First-principles data

Within mBEEF, a neutral Br vacancy in BaO6Br2 (C2/c) (36-atom cell, from the pure elements) (remark: doubtful: it includes the strain energy of another functional's geometry) is found to have a defect formation enthalpy ΔHf of 1.3 eV.